{"formula": "hydroxyl-terminated hexagonal La2O3(0001) with a surface OH density of 10.0 nm⁻²", "case": "band of the O-H stretch of OH bonded to Hf and La (one mode per cell) at the reacting site after the step O-H* + O-HfCl3* → (O)2HfCl2* + HCl (earlier: HfCl4 binds at O-H and loses Cl as HCl), 1.2 nm² cell", "xc": "PBEsol", "remark": "such values missed their lab check in r2SCAN+rVV10; one of several forms of this termination; the product may have lower forms", "harmonic wavenumber [cm-1]": 3675}
{"formula": "baddeleyite-type hafnium oxide", "case": "pair made of an Al-for-Hf substitution and a Lu-for-Hf substitution (AlHf–LuHf), charge -2, atom: O with 1 Al at 1.86 Å, 1 Hf at 2.07 Å and 1 Lu at 2.21 Å, 1.9 Å from the defect", "xc": "PBEsol ΔSCF on r2SCAN geometries", "remark": "such values missed their lab check", "core-level O 1s binding-energy shift (relative to the same site in the perfect crystal) [eV]": -0.91, "core-level O 1s binding-energy shift (relative to the mean over O's sites in the perfect crystal) [eV]": -1.14}
{"formula": "RuTi", "sg": "Pm-3m", "case": "vacancy-mediated migration of Au, on Ru's site, paired with a vacancy of Ru", "xc": "r2SCAN", "Bader charge of Au (in the lowest state) [e]": -1.75, "magnetic moment of Au (in the lowest state) [μB]": 0, "relaxation volume (in the lowest state) [Å³]": 0.6, "shortest Au-Ti distance (in the lowest state) [Å]": 2.72, "shortest Au-Ru distance (in the lowest state) [Å]": 3.05}
{"formula": "bilayer of GaSe-type GaInTe2 (Te-Ga-In-Te from the bottom) on GaSe-type GaInTe2 (Te-In-Ga-Te from the bottom) in AbbA CbbC stacking", "case": "sites lettered from the bottom, anions in capitals", "xc": "LDA", "remark": "not checked against measurements", "energy relative to AbbA BaaB stacking [meV per unit cell]": -16.52, "interlayer spacing between the facing atomic planes [Å]": 3.064, "interlayer shear mode of rigid layers [cm-1]": 17.4, "interlayer breathing mode of rigid layers [cm-1]": 20.8}
{"formula": "bixbyite In2O3(111) hydroxylated to 3.4 bridging OH groups per nm²", "case": "band of the antisymmetric Hf-Cl stretch of Cl bonded to Hf (mixed with the antisymmetric In-O stretch of O bonded to Hf and three In; the higher in wavenumber of 2 such; one mode per cell) at the reacting site after the step O-H* + HfCl4 → O-HfCl3* + HCl, 1.8 nm² cell", "xc": "PBEsol", "remark": "not checked against measurements; the product may have lower forms; less sure, as it couples to atoms that were held", "infrared intensity (per cell, field normal to the surface) [km/mol]": 2.1}
{"formula": "LiF", "sg": "Fm-3m", "case": "(211) surface, 15.5 Å slab, relaxed in the 1×1 cell, cut between atomic planes 0.81 Å apart, with Li and F outermost on both sides, for the F atom 1.24 Å below the outermost atom", "xc": "r2SCAN", "remark": "the clean faces are a reconstruction, which may need heat to form", "outward displacement from the bulk site [Å]": 0.00, "lateral displacement from the bulk site [Å]": 0.17, "Bader charge [e]": -0.90, "shortest F-Li distance [Å]": 1.734}
{"formula": "amorphous indium-zinc oxide (5:1 In:Zn)", "case": "O atom (bonded to 3 In and 1 Zn; 3.72 Å from the defect) at an O vacancy holding one H (charge +1; as H on metal; the missing O was bonded to 2 In and 1 Zn; nearest metals Zn at 1.9 Å, In at 2.2 Å, In at 2.5 Å, Zn at 3.2 Å and In at 3.2 Å)", "xc": "r2SCAN", "remark": "such values missed their lab check; a learned potential made the glass; the sign means little, as η is near 1", "quadrupole coupling C_Q of ¹⁷O [MHz]": -3.31, "field-gradient asymmetry η": 0.92}
{"formula": "Mo diffusion along the coincidence interface between Ru (0001) and the Ti-terminated (111) face of TiN", "case": "matched at 16:13 surface cells, rotated by 13.9°, TiN strained by 0.3% and 0.3%", "xc": "r2SCAN", "remark": "this method missed its lab check; an idealized interface", "energy of the substitutional Mo above the most stable state of Mo there [eV]": 0.00, "energy of the pair of substitutional Mo and a vacancy on Ru sites above the most stable state of Mo there [eV]": 1.68}